An O atom (in C8H19HfO3; bonded to C and Hf, and to Hf of the surface) of the adsorbed product of the step O-Hf(OtBu)3* + H2O → O-Hf(OH)(OtBu)2* + tBuOH (earlier: Hf(OtBu)4 binds at O-H and loses OtBu as tBuOH) on HfO<sub>2</sub>(-111) (monoclinic, hydroxylated, 2.3 terminal OH nm⁻² + 2.3 bridging OH nm⁻²) (adsorbed at a surface density of 0.76 × 10¹⁴ per cm²) was studied in r²SCAN ΔSCF on r²SCAN+rVV10 geometries (remark: its lab check passed, but had no case like this; the product may have lower forms), where its core-level O 1s binding energy (from the vacuum level of the adsorbate-free surface, calibrated to one measured line) equals 536.71 eV, its core-level O 1s binding-energy shift (relative to the substrate's own line) equals 1.51 eV, its initial-state part of the O 1s shift (relative to the substrate's own line) equals 0.97 eV and its final-state (screening) part of the O 1s shift (relative to the substrate's own line) equals 0.54 eV. An O atom (in C2H5OSb; bonded to C and Sb) of the adsorbed product of the step O-Sb(OEt)2* + H → O-Sb(OEt)* + EtOH (earlier: Sb(OEt)3 binds at O-H and loses OEt as EtOH) on (101) surface of α-cristobalite SiO<sub>2</sub> with a single-silanol density of 4.9 nm⁻² (adsorbed at a surface density of 0.61 × 10¹⁴ per cm²) was studied in HSE06 ΔSCF on r²SCAN+rVV10 geometries (remark: its lab check passed, but had no case like this; the product may have lower forms; less sure, as electrons probably drifted into a level that the hole pulls down), where its core-level O 1s binding energy (from the vacuum level of the adsorbate-free surface, calibrated to one measured line) equals 536.66 eV and its core-level O 1s binding-energy shift (relative to the substrate's own line) equals -1.29 eV. Within HSE06 ΔSCF on r²SCAN+rVV10 geometries, a surface O atom (bonded to H and 2 Al, and to Al of the adsorbate; donating an H bond to O; 0.1 Å above the adsorbate-free surface's top heavy atom) beside the adsorbed product of the step O-AlEt2* + H2O2 → O-AlEt(OEt)* + H2O (earlier: AlEt3 monomer binds at O-H and loses Et as C2H6) on hydroxyl-covered (0001) face of alpha-Al<sub>2</sub>O<sub>3</sub> bearing 15.3 bridged OH groups per square nanometre (adsorbed at a surface density of 0.73 × 10¹⁴ per cm²) (remark: its lab check passed, but had no case like this; the product may have lower forms) is found to have a core-level O 1s binding energy (from the vacuum level of the adsorbate-free surface, calibrated to one measured line) of 536.11 eV and a core-level O 1s binding-energy shift (relative to the substrate's own line) of 1.95 eV. Within HSE06 ΔSCF on r²SCAN+rVV10 geometries, an O atom (in C9H21O3Ti; bonded to C and Ti) of the adsorbed product of the step Ti(OiPr)4 → Ti(OiPr)3* + OiPr* on bare wurtzite ZnO(10-10) (coverage 0.75 per nm²) (remark: its lab check passed, but had no case like this; the product may have lower forms) is found to have a core-level O 1s binding energy (from the vacuum level of the adsorbate-free surface, calibrated to one measured line) of 537.15 eV and a core-level O 1s binding-energy shift (relative to the substrate's own line) of 1.77 eV. Within PBEsol ΔSCF on r²SCAN+rVV10 geometries, an O atom (bonded to H and O; donating an H bond to O) of intact adsorbed H2O2 on hydroxyl-covered monoclinic ZrO<sub>2</sub>(-111) with a bridging OH density of 4.5 × 10¹⁴ cm⁻² (adsorbed at a surface density of 0.75 × 10¹⁴ per cm²) (remark: its lab check passed, but had no case like this; at best metastable, as a reacted form is lower; a bond of the surface opens; less sure, as electrons probably drifted into a level that the hole pulls down) is found to have a core-level O 1s binding energy (from the vacuum level of the adsorbate-free surface, calibrated to one measured line) of 537.74 eV and a core-level O 1s binding-energy shift (relative to the substrate's own line) of 2.91 eV. A surface O atom (bonded to Ti, and to Ga of the adsorbate; accepting an H bond from O; 0.1 Å below the adsorbate-free surface's top heavy atom) beside the adsorbed product of the step O-H* + GaMe3 → O-GaMe2* + CH4 on hydroxylated anatase TiO<sub>2</sub>(001) at a terminal OH coverage of 4.7 nm⁻² (adsorbed at a surface density of 0.78 × 10¹⁴ per cm²) was studied in PBEsol ΔSCF on r²SCAN+rVV10 geometries (remark: its lab check passed, but had no case like this; the real surface's full reconstruction is left out; the product may have lower forms), where its core-level O 1s binding energy (from the vacuum level of the adsorbate-free surface, calibrated to one measured line) equals 535.61 eV and its core-level O 1s binding-energy shift (relative to the substrate's own line) equals -0.08 eV. A surface O atom (bonded to 3 La, and to Si of the adsorbate; 0.6 Å above the adsorbate-free surface's top heavy atom) beside reacted SiCl4 (split into Cl3Si (on La and O) and Cl (on La)) on clean hexagonal La<sub>2</sub>O<sub>3</sub>(0001) (adsorbed at a surface density of 0.83 × 10¹⁴ per cm²) was studied in PBEsol ΔSCF on r²SCAN+rVV10 geometries (remark: its lab check passed, but had no case like this; other products may be lower; a little less sure, as it converged slowly), where its core-level O 1s binding energy (from the vacuum level of the adsorbate-free surface, calibrated to one measured line) equals 536.07 eV. An O atom (bonded to C, and to 3 Co of the surface) of intact adsorbed butanal on clean Co(0001) (adsorbed at a surface density of 1.19 × 10¹⁴ per cm²) was studied in RPBE ΔSCF on r²SCAN+rVV10 geometries (remark: its lab check passed, but had no case like this), where its core-level O 1s binding energy (from the Fermi level, calibrated to one measured line) equals 531.41 eV.